{"formula": "SnSi7C8", "sg": "Pm", "xc": "PET-MAD-S 1.6 (machine-learned potential)", "formation energy per atom [eV/atom]": -0.1}
{"formula": "MgZn2Te3", "sg": "P3m1", "xc": "r2SCAN", "formation energy per atom [eV/atom]": -0.7}
{"formula": "GeBi2Se2Te2", "sg": "Imm2", "xc": "PET-OMAD-S (machine-learned potential)", "formation energy per atom [eV/atom]": -0.1}
{"formula": "Hf2Ti2CN3", "sg": "Pmm2", "xc": "PET-MAD-S 1.6 (machine-learned potential)", "formation energy per atom [eV/atom]": -1.8}
{"formula": "SiSn", "sg": "Pm", "xc": "r2SCAN", "remark": "doubtful: it includes the strain energy of another functional's geometry", "formation energy per atom [eV/atom]": 0.2}
{"formula": "Ir2PtCoSi4", "sg": "Pm", "xc": "SevenNet-l3i5 (machine-learned potential)", "formation energy per atom [eV/atom]": -0.6}
{"formula": "Al6Se7", "sg": "P21/m", "xc": "AM05", "remark": "doubtful: it includes the strain energy of another functional's geometry", "formation energy per atom [eV/atom]": -0.6}
{"formula": "LuTaO4", "sg": "P-4m2", "xc": "LDA", "formation energy per atom [eV/atom]": -3.6}
{"formula": "IrNi3Si8", "sg": "P4/mmm", "xc": "r2SCAN", "formation energy per atom [eV/atom]": -0.4}
{"formula": "Pb2SiGe3", "sg": "Cm", "xc": "revPBE", "remark": "doubtful: it includes the strain energy of another functional's geometry", "formation energy per atom [eV/atom]": 0.3}
{"formula": "MnFe2Pd3", "sg": "P2/m", "xc": "PBE", "formation energy per atom [eV/atom]": -0.1}
{"formula": "Ta2V2TiC5", "sg": "I4/mmm", "xc": "PBEsol", "formation energy per atom [eV/atom]": -0.6}
{"formula": "CeO2", "sg": "I41/amd", "xc": "PBEsol", "formation energy per atom [eV/atom]": -3.2, "experiment": "CeO2 (Fm-3m): formation enthalpy = -1088.7 kJ/mol (298 K)"}
{"formula": "CdZn3O4", "sg": "C2/m", "xc": "LDA", "formation energy per atom [eV/atom]": -1.4}
{"formula": "BaSnSe2Te", "sg": "R3m", "xc": "r2SCAN+rVV10", "remark": "doubtful: it includes the strain energy of another functional's geometry", "formation energy per atom [eV/atom]": -0.8}
{"formula": "In3GaAlAs5", "sg": "R3m", "xc": "LDA", "formation energy per atom [eV/atom]": -0.3}
{"formula": "BaAl2ZrO6", "sg": "R32", "xc": "r2SCAN", "remark": "doubtful: it includes the strain energy of another functional's geometry", "formation energy per atom [eV/atom]": -3.2}
{"formula": "PtPdGeSi", "sg": "P21/m", "xc": "PET-OMat-S (machine-learned potential)", "formation energy per atom [eV/atom]": -0.5}
{"formula": "ZnTlAlO4", "sg": "R3m", "xc": "PBE", "formation energy per atom [eV/atom]": -1.6}
{"formula": "CdSe", "sg": "P63/mmc", "xc": "PBE+D3(BJ)", "formation energy per atom [eV/atom]": -0.5, "experiment": "CdSe (P63mc): formation enthalpy = -136.4 kJ/mol"}
{"formula": "PbGeO4", "sg": "Pmn21", "xc": "PBEsol", "formation energy per atom [eV/atom]": -1.3}
{"formula": "inverse Heusler Mn2CoSb", "xc": "LDA", "remark": "doubtful: it includes the strain energy of another functional's geometry", "formation energy per atom [eV/atom]": 0.1}
{"formula": "SnSi5Ge6", "sg": "Pmm2", "xc": "PET-OMat-S (machine-learned potential)", "formation energy per atom [eV/atom]": 0.0}
{"formula": "La3CoSnO8", "sg": "Cmcm", "xc": "PBE+U", "formation energy per atom [eV/atom]": -2.9}